formula & symmetry & system & functional & remark & result & experiment \\
\hline
ordered Mg$_{0.5}$Hg$_{0.5}$Te & P3m1 & at 1 GPa & HSE & - & calculated lowest direct bandgap 1.070 eV & - \\
Mo$_3$Rh$_5$ & Amm2 & - & LDA & doubtful: it includes the strain energy of another functional's geometry & E$_{form}$ -0.2 eV atom⁻¹ & - \\
Mg$_2$Zn$_3$HgO$_6$ & C2 & - & PBEsol+D3(BJ) & - & E$_{form}$ -1.7 eV atom⁻¹ & - \\
Pd$_2$AgZn & P4/mmm & - & BLYP & - & atomic volume 16 Å3/atom & - \\
MnZnSn & P4/nmm & - & PBEsol+DMFT & not the ground state & largest screened d-shell local moment in the paramagnetic phase 3.123 Bohr magnetons; largest unscreened (instantaneous) d-shell local moment 3.354 Bohr magnetons & - \\
Ag2Al & Fm-3m & - & EAM (force field) & - & atomic volume 19 Å3/atom & - \\
Na2ScSbSe4 & P2/m & - & GGA-PBEsol & doubtful & reciprocal of the direction-averaged inverse hole effective mass 0.327 m_0 & - \\
SC16 gallium monoarsenide & Pa$\bar{3}$ & - & WC & - & calculated energy band gap 0.0 eV & GaAs (phase not stated): band gap = 1.42 eV (298 K, direct, intrinsic) \\
Hf3ZrN4 & Pmmm & - & r²SCAN & - & electron-phonon coupling strength λ 0.909; electronic mean free path at room temperature 4.349 nm & - \\
GaPOS$_3$ & P1 & -2.4% uniaxial strain along [001] & GGA-PBEsol & - & atomic volume 20 Å3/atom & - \\
AgCNS & Pnnm & - & DD-RSH-CAM & - & calculated lowest direct bandgap 4.965 eV & - \\
ScIn$_2$N$_3$ & P$\bar{3}$m1 & - & GGA-PBEsol & - & atomic volume 12 Å3/atom & - \\